When a free-standing 0.44 nm diameter [0001] nanowire of Pt2Al3 (P-3m1) (5 atoms per repeat, as Al3Pt2) is calculated with RPBE on rescaled r2SCAN geometries (remark: this method missed its lab check on elements' work functions), the work function is 4.29 eV. We ran PBEsol on rescaled r2SCAN geometries on a freestanding 1.49 nm (110) film of Au-Al compound AuAl2 (Fm-3m, No. 225) (number of atomic layers N = 7) (remark: this method missed its lab check on elements' work functions) and found that its work function is 4.64 eV. We ran rev-vdW-DF2 on an Al/Cu-terminated η2-CuAl(001) slab (axes b < c < a) with adsorbed Al(CH3) (1.23 nm² of surface per periodic cell) and found that its eΦ at an adsorbate coverage of 0.8 per nm² is 4.34 eV, its Bader net charge per adsorbed species (mean) at 0.8/nm² is 0.48 e, its eΦ at an adsorbate coverage of 5.7 per nm² is 4.46 eV, its Bader net charge per adsorbed species (mean) at 5.7/nm² is 0.33 e, its eΦ at an adsorbate coverage of 8.1 per nm² is 4.64 eV and its Bader net charge per adsorbed species (mean) at 8.1/nm² is 0.32 e. We ran RPBE on rescaled r2SCAN geometries on a freestanding 3 nm (10-10) film of Pd-Al compound Pd2Al3 (P-3m1, No. 164) (25-atomic-layer slab with two Al-terminated surfaces) (remark: this method missed its lab check on elements' work functions) and found that its work function is 3.94 eV. When initially clean Nb(110) after adsorption of 9.8 S atoms per nm² (simulation cell with a 0.92 nm² cross-section parallel to the surface) is calculated with rev-vdW-DF2//r2SCAN+rVV10 (remark: a rebuilt layer, which a real surface needn't reach; r2SCAN+rVV10 missed its lab check on level shifts), the work function is 5.19 eV and the ΔΦ relative to the unmodified surface is 0.47 eV. When a free-standing 0.71 nm thick (001) film of TiSi2 (Cmcm) (4 atomic layers) is calculated with r2SCAN (remark: this method missed its lab check on elements' work functions), the work function is 4.51 eV. We ran r2SCAN on a freestanding 0.97 nm (010) film of hafnium silicide HfSi2 (Cmcm, No. 63) (6 atomic layers, Si termination top and bottom, bulk-truncated d12(Si–Hf) = 2.10 Å) (remark: this method missed its lab check on elements' work functions) and found that its work function is 5.38 eV. When initially clean Ir(100) after adsorption of 13.6 S atoms per nm² (simulation cell with a 1.18 nm² cross-section parallel to the surface) is calculated with RPBE//r2SCAN+rVV10 (remark: a rebuilt layer, which a real surface needn't reach; r2SCAN+rVV10 missed its lab check on level shifts), the work function is 5.03 eV and the ΔΦ relative to the unmodified surface is -0.37 eV. When a freestanding 0.48 nm (110) film of hafnium nitride HfN (Fm-3m, No. 225) (number of atomic layers N = 3) is calculated with PBEsol on rescaled r2SCAN geometries (remark: this method missed its lab check on elements' work functions), the work function is 3.71 eV. We ran rev-vdW-DF2 on H adatoms on Al-terminated D023-ZrAl3(110) (1.47 nm² of surface per periodic cell) and found that its eΦ at an adsorbate coverage of 0.7 per nm² is 4.20 eV, its Bader net charge per adsorbed species (mean) at 0.7/nm² is -0.83 e, its eΦ at an adsorbate coverage of 4.1 per nm² is 4.01 eV, its Bader net charge per adsorbed species (mean) at 4.1/nm² is -0.80 e, its eΦ at an adsorbate coverage of 6.1 per nm² is 4.14 eV and its Bader net charge per adsorbed species (mean) at 6.1/nm² is -0.80 e.